First-principles data

[HSE06] LiErS2 in R-3m, electrons: Seebeck coefficient at 900 K (doping 1e+18 per cm³) = -653 μV/K, Seebeck coefficient at 900 K (doping 1e+19 per cm³) = -455 μV/K, Seebeck coefficient at 900 K (doping 1e+20 per cm³) = -261 μV/K, Seebeck coefficient at 900 K (doping 1e+21 per cm³) = -100 μV/K
[HSE06 with spin–orbit coupling] monoclinic Cl8 Hg2 Pd1 Rb2 in C2/m, electrons in the conduction band: Seebeck coefficient at 900 K (doping 1e+18 per cm³) = -741 μV/K, Seebeck coefficient at 900 K (doping 1e+19 per cm³) = -543 μV/K, Seebeck coefficient at 900 K (doping 1e+20 per cm³) = -344 μV/K, Seebeck coefficient at 900 K (doping 1e+21 per cm³) = -136 μV/K
[HSE06 with spin–orbit coupling] monoclinic Mg1 O8 S2 Zn1 in P21/c, electrons in the conduction band: Seebeck coefficient at 900 K (doping 1e+18 per cm³) = -559 μV/K, Seebeck coefficient at 900 K (doping 1e+19 per cm³) = -362 μV/K, Seebeck coefficient at 900 K (doping 1e+20 per cm³) = -177 μV/K
[HSE06 with spin–orbit coupling] monoclinic Ba2 Bi2 O5 in P21/c, hole carriers: Seebeck coefficient at 900 K (doping 1e+18 per cm³) = 748 μV/K, Seebeck coefficient at 900 K (doping 1e+19 per cm³) = 549 μV/K, Seebeck coefficient at 900 K (doping 1e+20 per cm³) = 352 μV/K, Seebeck coefficient at 900 K (doping 1e+21 per cm³) = 162 μV/K
[r2SCAN with spin–orbit coupling] rhombohedral Ca6 O17 P4 Sr1 in R-3m, electrons in the conduction band: Seebeck coefficient at 900 K (doping 1e+18 per cm³) = -575 μV/K, Seebeck coefficient at 900 K (doping 1e+19 per cm³) = -378 μV/K, Seebeck coefficient at 900 K (doping 1e+20 per cm³) = -190 μV/K, Seebeck coefficient at 900 K (doping 1e+21 per cm³) = -50 μV/K
[r2SCAN with spin–orbit coupling] monoclinic Ag1 Hg2 In1 Se4 in Cm, hole carriers (remark: The undoped crystal's own electrons and holes change the coefficient by 10 μV/K or more up to 10¹⁹ per cm³ at 300 K, up to 10²⁰ at 600 K and up to 10²⁰ at 900 K, and the second set's often at heavier doping and lower temperature too. Those values, of which some even have their sign reversed, hang on the gap, and on giving electrons and holes the same relaxation time. r2SCAN usually makes a gap too narrow. HSE06 gives these bands a gap of 0.23 eV): Seebeck coefficient at 900 K (doping 1e+18 per cm³) = -40 μV/K, Seebeck coefficient at 900 K (doping 1e+19 per cm³) = -22 μV/K, Seebeck coefficient at 900 K (doping 1e+20 per cm³) = 119 μV/K, Seebeck coefficient at 900 K (doping 1e+21 per cm³) = 92 μV/K
[HSE06 with spin–orbit coupling] Y4Al4O11 in Pm, electrons: Seebeck coefficient at 900 K (doping 1e+18 per cm³) = -731 μV/K, Seebeck coefficient at 900 K (doping 1e+19 per cm³) = -533 μV/K, Seebeck coefficient at 900 K (doping 1e+20 per cm³) = -336 μV/K, Seebeck coefficient at 900 K (doping 1e+21 per cm³) = -146 μV/K
[r2SCAN with spin–orbit coupling] monoclinic Ga2 O7 Ti2 in P21/c, hole carriers: Seebeck coefficient at 900 K (doping 1e+18 per cm³) = 756 μV/K, Seebeck coefficient at 900 K (doping 1e+19 per cm³) = 557 μV/K, Seebeck coefficient at 900 K (doping 1e+20 per cm³) = 360 μV/K, Seebeck coefficient at 900 K (doping 1e+21 per cm³) = 173 μV/K
[r2SCAN with spin–orbit coupling] Cu2Ga2Te3Se in C2, holes (remark: The undoped crystal's own electrons and holes change the coefficient by 10 μV/K or more up to 10¹⁹ per cm³ at 900 K, and the second set's often at heavier doping and lower temperature too. Those values hang on the gap, and on giving electrons and holes the same relaxation time. r2SCAN usually makes a gap too narrow. HSE06 gives these bands a gap of 1.19 eV): Seebeck coefficient at 900 K (doping 1e+18 per cm³) = 80 μV/K, Seebeck coefficient at 900 K (doping 1e+19 per cm³) = 414 μV/K, Seebeck coefficient at 900 K (doping 1e+20 per cm³) = 246 μV/K, Seebeck coefficient at 900 K (doping 1e+21 per cm³) = 113 μV/K
[r2SCAN with spin–orbit coupling] tetragonal O6 Rh1 Sb1 Sn1 in P42nm, electrons in the conduction band: Seebeck coefficient at 900 K (doping 1e+18 per cm³) = -638 μV/K, Seebeck coefficient at 900 K (doping 1e+19 per cm³) = -444 μV/K, Seebeck coefficient at 900 K (doping 1e+20 per cm³) = -258 μV/K, Seebeck coefficient at 900 K (doping 1e+21 per cm³) = -111 μV/K
[r2SCAN with spin–orbit coupling] orthorhombic N1 O4 Y1 in Pcca, hole carriers: Seebeck coefficient at 900 K (doping 1e+18 per cm³) = 834 μV/K, Seebeck coefficient at 900 K (doping 1e+19 per cm³) = 636 μV/K, Seebeck coefficient at 900 K (doping 1e+20 per cm³) = 437 μV/K, Seebeck coefficient at 900 K (doping 1e+21 per cm³) = 236 μV/K
[r2SCAN with spin–orbit coupling] tetragonal Al1 Cu1 Hg2 S4 in I-4, electrons in the conduction band (remark: The undoped crystal's own electrons and holes change the coefficient by 10 μV/K or more up to 10¹⁸ per cm³ at 600 K and up to 10¹⁹ at 900 K, and the second set's often at heavier doping and lower temperature too. Those values hang on the gap, and on giving electrons and holes the same relaxation time. r2SCAN usually makes a gap too narrow. HSE06 gives these bands a gap of 1.33 eV): Seebeck coefficient at 900 K (doping 1e+18 per cm³) = -220 μV/K, Seebeck coefficient at 900 K (doping 1e+19 per cm³) = -190 μV/K, Seebeck coefficient at 900 K (doping 1e+20 per cm³) = -79 μV/K